Formula, Symmetry, System, Method, Remark, Result
2H-NbS2, -, "Rh substituting for Nb, 1 out of 8", AM05+U+SOC, -, electronic DOS in a window of about ±0.4 eV centered on the Fermi energy 0.460 states/eV per atom
hexagonal TiIrSi, P-6m2, -, vdW-DF-cx, -, electronic DOS in a window of about ±0.4 eV centered on the Fermi energy 0.670 states/eV per atom
orthorhombic Y2IrNiAl, Imm2, "neutral vacancy on the Y sublattice, simulation box of 30 atoms", DFT-HSE06, -, electronic DOS in a window of about ±0.4 eV centered on the Fermi energy 0.502 states/eV per atom
hexagonal Ni6InSn, P-6m2, -, r2SCAN-L, -, electronic DOS in a window of about ±0.4 eV centered on the Fermi energy 1.091 states/eV per atom
WTiMo2S8, Pmm2, "Sb substituting for Mo (site 2 of 2), 1 in 4", r2SCAN+D3(BJ)-ATM, -, electronic DOS in a window of about ±0.4 eV centered on the Fermi energy 0.251 states/eV per atom
monoclinic Y5ZrSb6, C2/m, -, r2SCAN-L, -, electronic DOS in a window of about ±0.4 eV centered on the Fermi energy 0.285 states/eV per atom
ZrTeSe, Cm, -, DFT-HSE06, -, electronic DOS in a window of about ±0.4 eV centered on the Fermi energy 0.229 states/eV per atom; alloy formation enthalpy from the C2/m parent compounds ZrTe2 and ZrSe2 30.99 meV/atom
NbS, P-3m1, "Mo substituting for Nb, 1 in 18", r2SCAN+SOC, -, electronic DOS in a window of about ±0.4 eV centered on the Fermi energy 0.610 states/eV per atom
trigonal Y3NiIn5, P31m, -, DFT-r2SCAN, -, electronic DOS in a window of about ±0.4 eV centered on the Fermi energy 0.354 states/eV per atom
Sr6Rh2Ag, P-31m, "Pd substituting for Rh, 16.7% Pd", DFT-r2SCAN, -, electronic DOS in a window of about ±0.4 eV centered on the Fermi energy 0.553 states/eV per atom
VPd12, Im-3, "Pt substituting for Pd, 4.17% Pt", DFT-r2SCAN, -, electronic DOS in a window of about ±0.4 eV centered on the Fermi energy 1.192 states/eV per atom
V3Cr4, R-3, "Mn substituting for Cr (next to 8 Cr), 1 in 16", DFT-r2SCAN, -, electronic DOS in a window of about ±0.4 eV centered on the Fermi energy 0.794 states/eV per atom
PtPd3P, C2/m, "Ir substituting for Pt, 1 in 6", DFT-HSE06, -, electronic DOS in a window of about ±0.4 eV centered on the Fermi energy 0.348 states/eV per atom
orthorhombic La2ScRh4Ge3, C222, "Sb substituting for Ge (8-fold site), 1 out of 9", HISS, -, electronic DOS in a window of about ±0.4 eV centered on the Fermi energy 0.386 states/eV per atom
rhombohedral Hf4Zr3C7, R3m, "neutral vacancy on the Hf sublattice (site 2 of 4), simulation box of 42 atoms", DFT-r2SCAN, -, electronic DOS in a window of about ±0.4 eV centered on the Fermi energy 0.254 states/eV per atom
cubic Sc3GaN, Pm-3m, -, BEEF-vdW, -, electronic DOS in a window of about ±0.4 eV centered on the Fermi energy 0.447 states/eV per atom
AlB2-type VB2, P6/mmm, "Ga substituting for B, 1 out of 16", DFT-PBEsol, -, electronic DOS in a window of about ±0.4 eV centered on the Fermi energy 0.405 states/eV per atom
monoclinic Ag3TeS3, P21/m, "neutral vacancy on the S sublattice (site 1 of 3), simulation box of 28 atoms", DFT-PBEsol, -, electronic DOS in a window of about ±0.4 eV centered on the Fermi energy 0.310 states/eV per atom
tetragonal Y3Pt12Ga, P4/mmm, "neutral vacancy on the Pt sublattice (site 5 of 5), simulation box of 32 atoms", DFT-r2SCAN, -, electronic DOS in a window of about ±0.4 eV centered on the Fermi energy 0.582 states/eV per atom
BaInAuGe2, I4mm, -, DFT-PBEsol, -, electronic DOS in a window of about ±0.4 eV centered on the Fermi energy 0.358 states/eV per atom
tetragonal Ni8In2Bi, P4/mmm, "neutral vacancy on the Ni sublattice (site 3 of 3), simulation box of 44 atoms", DFT-PBEsol, -, electronic DOS in a window of about ±0.4 eV centered on the Fermi energy 1.062 states/eV per atom
hexagonal Sr2NiCuAs2, P-6m2, "neutral Cu on the As site (next to 3 Cu), simulation box of 24 atoms", BEEF-vdW, doubtful, electronic DOS in a window of about ±0.4 eV centered on the Fermi energy 0.403 states/eV per atom
tetragonal Fe9PtNi2, P4/mmm, "Al substituting for Fe (next to 8 Fe), 1 out of 18", DFT-PBEsol, -, electronic DOS in a window of about ±0.4 eV centered on the Fermi energy 1.305 states/eV per atom; spin polarization ratio near the Fermi energy -3.98 %; largest single-site spin moment (m_max) 2.581 μB
hexagonal TiMoB4, P6/mmm, "O substituting for B, 1 out of 16", DFT-PBEsol, -, electronic DOS in a window of about ±0.4 eV centered on the Fermi energy 0.309 states/eV per atom